First-principles data

- reaction Ru(C2H5)Cp(CO)2* → Ru(C2H4)Cp(CO)2* + H* on Ru(0001) precovered with 1.9 (Cp) per nm², 1.59 nm² cell: harmonic transition-state theory on RPBE//rev-vdW-DF2 (remark: may be too fast, as any rise to the separated fragments isn't counted; the reactant is unbound in this method, so this means little) log10(k1/s⁻¹), forward step, T = 200 °C 2.3, log10(k1/s⁻¹), forward step, T = 300 °C 4.1, log10(k1/s⁻¹), forward step, T = 400 °C 5.5
- reaction Mo(PhEt)* + O* → Mo* + cyclo[C(CH2CH3)(O)CHCHCHCHCH]* on Mo(110), PhEt: ethylbenzene: harmonic transition-state theory on optB88-vdW//rev-vdW-DF2 (remark: the same calculation in rev-vdW-DF2 missed its lab check on barriers; the saddle is only one stage's, and another may be higher; the barrier may be far too high, as the path may not begin at the reactant's lowest pose; DFT didn't follow the whole path) log10 of the forward rate constant in s⁻¹ at 200 °C, per site at unit coverages -18.2, log10 of the forward rate constant in s⁻¹ at 300 °C, per site at unit coverages -12.9, log10 of the forward rate constant in s⁻¹ at 400 °C, per site at unit coverages -9.1, log10 of the site-normalized backward rate constant in s⁻¹ at unit coverages, 300 °C 3.5